{"compound": "trigonal Ta₂N (ditantalum nitride)", "space_group": "No. 164", "system": "Cu randomly substituted for Ta, 3.0 defects per 100 lattice sites, i.e. 5% of the Ta sublattice, static lattice, directionally averaged", "method": "r²SCAN + Kubo-Greenwood on PBEsol geometries", "remark": "not checked against measurements", "residual resistivity [μΩ cm]": 51.0, "residual resistivity per defect concentration [μΩ cm per % of sites]": 17}
{"compound": "HfAl (amorphous)", "system": "prepared by melt quenching, static atoms", "method": "LDA + Kubo-Greenwood on PBEsol geometries", "remark": "the same calculation in r2SCAN missed its lab check on glasses; a learned potential made the glass", "residual resistivity [μΩ cm]": 184}
{"compound": "NiAl", "space_group": "Pm-3m", "system": "randomly placed interstitial N atoms, 2.8 per 100 lattice sites, atoms at rest, averaged over directions", "method": "PBEsol + Kubo-Greenwood", "remark": "not checked against measurements", "residual resistivity [μΩ cm]": 39.4, "residual resistivity per defect concentration [μΩ cm per % of sites]": 14}
{"compound": "cubic Cr₃Si (trichromium silicide)", "space_group": "No. 223", "system": "vacancies created by randomly removing Si atoms, 6.2 defects per 100 lattice sites, i.e. 25% of the Si sublattice, static lattice, directionally averaged", "method": "LDA + Kubo-Greenwood on PBEsol geometries", "remark": "not checked against measurements; the extrapolation to zero broadening is over 20% unsure", "residual resistivity [μΩ cm]": 49.9, "residual resistivity per defect concentration [μΩ cm per % of sites]": 8.0}